Computed values

Ba2PCl (10-14)/trigonal Si3N4 (10-10) | r2SCAN+rVV10 | ideal work of separation: 2.01 J/m² | shortest interatomic distance across the interface: 2.11 Å | potential step due to the interface dipole: -1.39 eV
Lu2O3 (110)/Cu3TaTe4 (110) | r2SCAN+rVV10 | ideal work of separation: 0.78 J/m² | shortest interatomic distance across the interface: 1.92 Å | potential step due to the interface dipole: -0.95 eV
monolayer PdSe2 on Co(10-10) | r2SCAN+rVV10 with HSE06 band edges (remark: the sheet didn't stay whole; this method failed a lab check: a barrier's change between two contacts, against spectra) | n-type barrier height: 1.119 eV | p-type barrier height: 1.126 eV
MnSi on Si(001), with segregated Te | r2SCAN with HSE06 band edges (remark: this method failed its lab check) | n-type barrier height: 0.38 eV | p-type barrier height: 0.74 eV